First-principles data

[HSEsol] orthorhombic AlIn2Pd9 (space group Immm), +1.6% biaxial strain in the (001) plane: density of states within about 0.4 eV of the Fermi level = 0.286 states/eV per atom, energy relative to the unstrained cell = 4.364 meV/atom, mean in-plane stress, positive in tension = 2.536 GPa
[PBEsol] tetragonal Al2Co3Zr (space group P4/mmm): density of states within about 0.4 eV of the Fermi level = 0.657 states/eV per atom, highest zone-centre vibration of the computed cell = 379.7 cm⁻¹
[LDA] SiS2F5 (space group C2/m): density of states within about 0.4 eV of the Fermi level = 0.145 states/eV per atom
[LDA] LuScAl4S8 (space group C2/m): density of states within about 0.4 eV of the Fermi level = 0.336 states/eV per atom
[r2SCAN] monoclinic BInSb6Y4 (space group Cm): density of states within about 0.4 eV of the Fermi level = 0.185 states/eV per atom
[r2SCAN] orthorhombic Pb3Si3Sn2 (space group Amm2): density of states within about 0.4 eV of the Fermi level = 0.179 states/eV per atom, highest zone-centre vibration of the computed cell = 368.4 cm⁻¹
[r²SCAN-L] trigonal MoNb2Ru9 (space group P-3m1): density of states within about 0.4 eV of the Fermi level = 1.094 states/eV per atom, energy of mixing from NbRu3 and MoRu3 in the Pm-3m structure = -1.004 meV/atom
[HSE06] YCoRuP2 (space group F222): density of states within about 0.4 eV of the Fermi level = 0.280 states/eV per atom, energy of mixing from YCo2P2 and YRu2P2 in the I4/mmm structure = 93.33 meV/atom
[r2SCAN] hexagonal N6Nb3Ta2V (space group P-6m2): density of states within about 0.4 eV of the Fermi level = 0.250 states/eV per atom
[r2SCAN] tetragonal Al3CuPtRh (space group I4/mmm): density of states within about 0.4 eV of the Fermi level = 0.358 states/eV per atom, highest zone-centre vibration of the computed cell = 345.7 cm⁻¹
[mTASK] monoclinic HfK3Te6Zr2 (space group Cm): density of states within about 0.4 eV of the Fermi level = 0.473 states/eV per atom
[LAK] trigonal Hf3Se5Te3Ti (space group P3m1), at 8 GPa: density of states within about 0.4 eV of the Fermi level = 0.267 states/eV per atom
[r²SCAN+rVV10] orthorhombic Au5Cr (space group Cmmm), -2.25% biaxial strain in the (001) plane, other dimensions held: density of states within about 0.4 eV of the Fermi level = 0.308 states/eV per atom, largest spin moment on one atom = 3.894 μB
[PBEsol] monoclinic CoGaMn4 (space group C2/m) (remark: doubtful): density of states within about 0.4 eV of the Fermi level = 0.975 states/eV per atom, spin polarisation near the Fermi level = -9.62 %, highest zone-centre vibration of the computed cell = 303.5 cm⁻¹, largest spin moment on one atom = 1.985 μB
[r2SCAN] orthorhombic copper germanium sulfide (Cu2GeS3) (space group Imm2): density of states within about 0.4 eV of the Fermi level = 0.111 states/eV per atom
[HSE06] tetragonal Al3Mn2Ru (space group P4/mmm): density of states within about 0.4 eV of the Fermi level = 0.256 states/eV per atom, spin polarisation near the Fermi level = -40.82 %, largest spin moment on one atom = 3.976 μB